[GGA-PBEsol] Mo2SSe3, ultrathin sheet (remark: doubtful): electron affinity = 4.0 eV
[r²SCAN] CuCl2, sheet, +3% uniaxial strain in its plane, at right angles to a shortest lattice vector, other dimensions held (remark: doubtful): electron affinity = 6.3 eV
[HSE] PbO, ultrathin sheet: electron affinity = 1.8 eV
[r²SCAN] BiSbSe3, ultrathin sheet, biaxially strained in plane by -1.2% (remark: doubtful): electron affinity = 4.8 eV
[PW91] Mo2SeS3, ultrathin sheet, uniaxial Δa/a_0 = +1.6% at fixed transverse dimensions, with a the shortest lattice vector: electron affinity = 4.2 eV
[GGA-PBE] WSSe, ultrathin sheet: electron affinity = 3.7 eV
[HSE03] PbMnCl2I2, sheet, +2.4% biaxial strain in its plane: electron affinity = 3.3 eV
[GGA-PBEsol] ZrPtS2Se2, ultrathin sheet, uniaxial Δa/a_0 = +4.5% at fixed transverse dimensions, with a the shortest lattice vector (remark: doubtful): electron affinity = 5.2 eV
[PBE+SOC] ZrPtSe4, ultrathin sheet: electron affinity = 4.8 eV
[PBE+D3] CdHgI4, ultrathin sheet: electron affinity = 4.9 eV
[MS2] MoSe2, ultrathin sheet, biaxially strained in plane by +2.25%: electron affinity = 4.3 eV
[GGA-PBEsol] ZrSSe, ultrathin sheet (remark: doubtful): electron affinity = 5.2 eV